DFT results

monoclinic Cu<sub>2</sub>CdSnSeTe<sub>3</sub> in Cm, No. 8 by r2SCAN meta-GGA -> volume 28.8 Å³ per atom
orthorhombic Zr<sub>3</sub>NiGe<sub>2</sub>Si<sub>2</sub> in Pmm2, No. 25, 10 GPa by r2SCAN meta-GGA -> lattice constant a 3.753 Å, lattice constant b 6.918 Å, lattice constant c 4.939 Å, density 6.912 g/cm³, mean distance to the nearest neighbour 2.513 Å, shortest distance from Ni to its first shell of neighbours 2.361 Å